DFT results

[r2SCAN with HSE06 band edges] MgSiP₂ (No. 33), Tb(Mg) defect (remark: 4f levels left out): (1+/0) CTL above the VBM = 2.16 eV, (1+/0) CTL below the CBM = 0.38 eV, (0/1−) CTL above the VBM = 2.47 eV, (0/1−) CTL below the CBM = 0.07 eV